Task: estimate the transition-state theory on r2SCAN+rVV10 result for the reaction Ru(PhEt)(Et-chd·H)* + H2 → Ru(Et-chd·H)(H2)* + PhEt (with further changes of bonds, with the co-reactant's H-H bond parted) on hydroxylated monoclinic ZrO2(-111), with 4.5 bridging OH per nm², carrying the product of O-H* + Ru(PhEt)(Et-chd) → O-Ru(PhEt)(Et-chd·H)* (1.33 nm² cell, gas at 10 Pa) (remark: not checked against measurements; a lower path may exist; an unconfirmed saddle; other bonds change too; the saddle may be that of another motion; with estimated vibrations).
Answer: log10 of the net rate per site in s⁻¹, ignoring competing reactions (150 °C) -12.0, log10 of the net rate per site in s⁻¹, ignoring competing reactions (250 °C) -9.2, log10 of the net rate per site in s⁻¹, ignoring competing reactions (350 °C) -7.3 and log10 of the net rate per site in s⁻¹, ignoring competing reactions (450 °C) -6.0

Q: What does optB88-vdW//r2SCAN+rVV10 give for the reaction C3H9OSi* + H* → C3H10OSi at a full inhibitor layer of (dimethylamino)trimethylsilane (bound by SiMe3(NMe2) + H* → SiC3H9* + C2H7N; 2.8 per nm²) on Co native oxide surface model: wurtzite CoO(0001), 5.7 OH/nm², all bridging (1.40 nm² cell) (remark: r2SCAN+rVV10 missed its lab check on layers' densities and losses; the saddle may be that of another motion; this method nearly closes the oxide's gap)?
A: The activation barrier is 0.97 eV.

Task: estimate the rev-vdW-DF2//r2SCAN+rVV10 result for the reaction C2H5O* → C2H4 + OH* at a full inhibitor layer of ethanol (bound by EtOH → C2H5O* + H*; 5.1 per nm²) on clean (001) surface of C54-type TiSi2 (1.57 nm² cell) (remark: r2SCAN+rVV10 missed its lab check on layers' densities and losses; a lower path may exist; the slab has a lower form).
Answer: activation barrier 1.65 eV

Task: estimate the transition-state theory on optB88-vdW//r2SCAN+rVV10 result for the reaction HfI4 → HfI3* + I* at a full inhibitor layer of 3-hexyne (bound by hexyne → C6H9* + ½ H2; 3.2 per nm²), less one molecule per cell, on clean (0001) surface of ruthenium (1.57 nm² cell, gas at 10 Pa) (remark: not checked against measurements; from a constrained structure, not a true saddle; other bonds change too; the inhibitors move aside, over an unknown barrier; the rate leaves out the wait in a deeper state, so may be far too fast; the top may be a constrained point on the way into the layer; with estimated vibrations).
Answer: log10 of the net rate per site in s⁻¹, ignoring competing reactions (150 °C) -0.1

Task: estimate the optB88-vdW//r2SCAN+rVV10 result for the reaction [C2H5S]* + Ru(EtCp)2 → EtCp* + [C2H5S]Ru(EtCp) (Ru(EtCp)2 = bis(ethylcyclopentadienyl)ruthenium) at a full inhibitor layer of diethyl sulfide (bound by Et2S → C2H5S* + C2H5*; 2.2 per nm²), less one molecule per cell, on TiN (100), bare (1.78 nm² cell) (remark: not checked against measurements).
Answer: reaction energy (from the separated reactants to the separated products) 2.31 eV

Task: estimate the transition-state theory on rev-vdW-DF2//r2SCAN+rVV10 result for the reaction O-[C3H9Si]* + Cu(dmap)2 → O-Cu(dmap)* + [C3H9Si]dmap (Cu(dmap)2 = bis(1-dimethylamino-2-propoxo)copper) at a full inhibitor layer of (dimethylamino)trimethylsilane (bound by SiMe3(NMe2) + H* → SiC3H9* + C2H7N; 2.8 per nm²) on amorphous SiO2 with 4.1 OH/nm² (1.45 nm² cell, gas at 10 Pa) (remark: not checked against measurements; an unconfirmed saddle; crowded by its periodic images; one patch of a glass that a learned potential made; the slab has a lower form; with estimated vibrations).
Answer: log10 of the rate constant of the reaction from the adsorbed state in s⁻¹ (250 °C) -14.8

Task: estimate the transition-state theory on r2SCAN+rVV10 result for dimethylbis(methylcyclopentadienyl)hafnium adsorbed on a full inhibitor layer of butanethiol (bound by BuSH → C4H9S* + ½ H2; 6.1 per nm²), less one molecule per cell, on clean (111) surface of copper (1.48 nm² cell) (remark: not checked against measurements; with estimated vibrations).
Answer: log10 of the rate constant of molecular desorption in s⁻¹ (150 °C) 11.8

Q: What does rev-vdW-DF2//r2SCAN+rVV10 give for the reaction AlCl3 → AlCl2* + Cl* at a full inhibitor layer of aniline (bound by aniline → C6H6N* + ½ H2; 2.7 per nm²), less one molecule per cell, on clean (110) surface of tungsten (1.48 nm² cell) (remark: not checked against measurements)?
A: The transition-state energy (relative to the separated reactants) is -2.96 eV, the activation barrier (from the adsorbed state) is 0.11 eV and the reaction energy (from the separated reactants to the adsorbed products) is -3.08 eV.

Q: What does optB88-vdW//r2SCAN+rVV10 give for HfCl4 adsorbed on a full inhibitor layer of aniline (bound by aniline → C6H6N* + H*; 2.7 per nm²), less one molecule per cell, on amorphous Al2O3 with no terminating surface groups (1.11 nm² cell) (remark: not checked against measurements; one patch of a glass that a learned potential made)?
A: The molecular adsorption energy (negative if bound) is -1.86 eV.

Task: estimate the r2SCAN+rVV10 result for the reaction C4H7O* → C4H6O + H* at a full inhibitor layer of butanal (bound by butanal → C4H7O* + ½ H2; 5.4 per nm²) on clean (111) surface of platinum (1.67 nm² cell) (remark: this method missed its lab check on layers' densities and losses; other bonds change too; the reference surface relaxed to a lower form).
Answer: reaction energy (to the separated products) 2.21 eV and desorption energy of the gaseous product 1.93 eV

Task: estimate the r2SCAN+rVV10 result for HfCl4 adsorbed on a full inhibitor layer of butanethiol (bound by BuSH → C4H9S* + H*; 3.6 per nm²) on clean CoSi2(111) terminated by a Si-Co-Si trilayer (1.10 nm² cell) (remark: not checked against measurements).
Answer: molecular adsorption energy (negative if bound) -0.45 eV

Q: What does r2SCAN+rVV10 give for the reaction O-H* + MoO2Cl2 → O-MoO2Cl* + HCl at a full inhibitor layer of aniline (bound by aniline + NH2* → C6H6N* + NH3; 3.8 per nm²) on aminated monoclinic HfO2(001) surface with 3.8 NH2 and 3.8 OH groups per nm² (all in bridging sites) (1.06 nm² cell) (remark: not checked against measurements; other bonds change too; the slab has a lower form)?
A: The reaction energy (from the separated reactants to the separated products) is 0.26 eV.

Task: estimate the transition-state theory on r2SCAN+rVV10 result for the reaction HfCp2Cl2 → Hf(C5H5)2Cl* + Cl* (HfCp2Cl2 = dichlorobis(cyclopentadienyl)hafnium) on bare TaN(100) (cubic, distorted) (1.54 nm² cell, gas at 10 Pa) (remark: this method missed its lab check on sticking probabilities; a structure isn't fully relaxed; the ideal slab's distortion is peculiar to this cell).
Answer: log10 of the reverse rate constant in s⁻¹ (250 °C) 7.0

Q: What does transition-state theory on r2SCAN+rVV10 give for the reaction Ru(tmm)(CO)3 → Ru(tmm)(CO)2* + CO (Ru(tmm)(CO)3 = tricarbonyl(trimethylenemethane)ruthenium) at a full inhibitor layer of aniline (bound by aniline + OH* → C6H6N* + H2O; 2.7 per nm²), less one molecule per cell, on model native oxide of Mo: a-MoO3, 4.1 OH nm⁻² (1.46 nm² cell, gas at 10 Pa) (remark: not checked against measurements; a structure isn't fully relaxed; from a constrained structure, not a true saddle; one patch of a glass that a learned potential made; with estimated vibrations)?
A: The log10 of the net rate per site in s⁻¹, ignoring competing reactions (150 °C) is -13.0, the log10 of the net rate per site in s⁻¹, ignoring competing reactions (250 °C) is -10.4 and the log10 of the net rate per site in s⁻¹, ignoring competing reactions (350 °C) is -8.7.

Q: What does transition-state theory on optB88-vdW//r2SCAN+rVV10 give for the reaction C4H10O3P* + H2 → BuPO3H2 + H* at a full inhibitor layer of butylphosphonic acid (bound by BuPO3H2 + H* → PC4H10O3* + H2; 5.1 per nm²) on Si(100)-(2×1):H with one H per dimer atom (1.18 nm² cell, gas at 10 Pa) (remark: r2SCAN+rVV10 missed its lab check on layers' densities and losses; an upper limit; from a constrained structure, not a true saddle; with estimated vibrations)?
A: The log10 of the net rate per site in s⁻¹, ignoring competing reactions (150 °C) is -27.6, the log10 of the net rate per site in s⁻¹, ignoring competing reactions (250 °C) is -21.6, the log10 of the net rate per site in s⁻¹, ignoring competing reactions (350 °C) is -17.5 and the log10 of the net rate per site in s⁻¹, ignoring competing reactions (450 °C) is -14.5.

Q: What does rev-vdW-DF2//r2SCAN+rVV10 give for MoCl5 adsorbed on a full inhibitor layer of octylphosphonic acid (bound by OctPO3H2 → PC8H18O3* + ½ H2; 5.9 per nm²), less one molecule per cell, on clean (110) surface of molybdenum (1.54 nm² cell) (remark: not checked against measurements; the adsorbed precursor is ionized, so this holds only at about one per cell; the reference layer relaxed to a lower form)?
A: The molecular adsorption energy (negative if bound) is -1.38 eV.

Task: estimate the HSE06-D3(BJ)//r2SCAN+rVV10 result for the reaction Mo(PhEt)2 → Mo(PhEt)* + PhEt (Mo(PhEt)2 = bis(ethylbenzene)molybdenum) on OH-functionalized 4H-SiC(0001) with one group on each top-layer Si atom (0.98 nm² cell) (remark: not checked against measurements; its electronic state is in doubt; on the hexagonally stacked one of this polytype's two terraces; the path was followed in a higher electronic state).
Answer: reaction energy (from the separated reactants to the adsorbed products) 0.29 eV and desorption energy of the gaseous product 0.74 eV

Q: What does optB88-vdW//r2SCAN+rVV10 give for the reaction Ru(EtCp)* + H2 → RuH(EtCp)* + H* (with that H on an atom that held the fragment) on amorphous Si3N4 with 4.3 NH2 and 4.3 NH per nm², carrying the product of N-H* + Ru(EtCp)(NC4H4) → N-Ru(EtCp)* + pyrrole (1.16 nm² cell) (remark: not checked against measurements; a higher saddle may lie on the way; a lower path may exist; its edge-sharing tetrahedra may be unusually reactive; one patch of a glass that a learned potential made; the precursor's own reaction is doubtful; the slab has a lower form)?
A: The activation barrier (from the adsorbed state) is 1.07 eV and the transition-state energy (relative to the separated reactants) is 0.94 eV.

Task: estimate the transition-state theory on optB88-vdW//r2SCAN+rVV10 result for the reaction MoO2Br* + H2 → MoHO2* + HBr on AlN(0001) with every outermost Al atom capped by NH2 or NH3 in a 3:1 ratio, after MoO2Br2 reacts at N-H* to give N-MoO2Br* and HBr (1.00 nm² cell, gas at 10 Pa) (remark: not checked against measurements; an unconfirmed saddle; the polar slab has an unscreened field; the precursor's own reaction is doubtful; with estimated vibrations).
Answer: Arrhenius activation energy of the reaction from the adsorbed state (250 °C) 1.59 eV, log10 of the rate constant of the reaction from the adsorbed state in s⁻¹ (250 °C) -3.7 and log10 of the reaction probability per collision (250 °C) -16.2

Task: estimate the r2SCAN+rVV10 result for the reaction Hf(NMe2)4 → C8H23HfN4* + H* (by C-H scission, on the surface's metal atoms; Hf(NMe2)4 = tetrakis(dimethylamido)hafnium) on bare β-Mo2N(001) (1.44 nm² cell) (remark: r2SCAN+rVV10's magnetism here may be an artefact; the slab has a lower form).
Answer: C-H distance at the transition state (a bond that the reaction breaks) 1.60 Å, lower bound on the transition state's imaginary frequency 1026 cm-1 and zero-point correction to the transition-state energy (relative to the separated reactants) -0.06 eV

Q: What does optB88-vdW//r2SCAN+rVV10 give for the reaction Ru(tmm)(CO)3 → C7H5O3Ru* + H* (by C-H scission; Ru(tmm)(CO)3 = tricarbonyl(trimethylenemethane)ruthenium) at a full inhibitor layer of trimethoxy(propyl)silane (bound by Si(nPr)(OMe)3 → SiC6H15O3* + ½ H2; 1.4 per nm²) on clean (0001) surface of cobalt (1.47 nm² cell) (remark: not checked against measurements; the inhibitors move aside, over an unknown barrier)?
A: The reaction energy (from the separated reactants to the adsorbed products) is -2.10 eV.

Q: What does r2SCAN+rVV10 give for the reaction [C6H6N]* + MoO2Cl2 → Cl* + [C6H6N]MoO2Cl at a full inhibitor layer of aniline (bound by aniline + OH* → C6H6N* + H2O; 3.3 per nm²) on La2O3(0001) (hexagonal, hydroxylated, 10.0 OH/nm²) (1.20 nm² cell) (remark: not checked against measurements; from a constrained structure, not a true saddle; the constraint may raise the top; the slab has a lower form; the surface has many forms, and lower ones may exist)?
A: The transition-state energy (relative to the separated reactants) is -0.39 eV and the activation barrier (from the adsorbed state) is 0.41 eV.

Task: estimate the transition-state theory on optB88-vdW//r2SCAN+rVV10 result for the reaction Ge-H* + SiHCl3 → Ge-Cl* + SiH2Cl2 on Ge(100)-(2×1):H with one H per dimer atom (1.28 nm² cell, gas at 10 Pa) (remark: r2SCAN+rVV10 missed its lab check on sticking probabilities).
Answer: log10 of the net rate per site in s⁻¹, ignoring competing reactions (150 °C) -9.9, log10 of the net rate per site in s⁻¹, ignoring competing reactions (250 °C) -7.9, log10 of the net rate per site in s⁻¹, ignoring competing reactions (350 °C) -6.6 and log10 of the net rate per site in s⁻¹, ignoring competing reactions (450 °C) -5.6

Task: estimate the transition-state theory on optB88-vdW//r2SCAN+rVV10 result for H2 adsorbed on amorphous TiO2 with 4.1 OH per nm², carrying the product of O-H* + Ru(chd)(CO)3 → O-Ru(CO)3(chd·H)* (1.46 nm² cell, gas at 10 Pa) (remark: not checked against measurements; one patch of a glass that a learned potential made).
Answer: log10 of the equilibrium fractional coverage by the intact molecule, ignoring reactions (250 °C) -8.4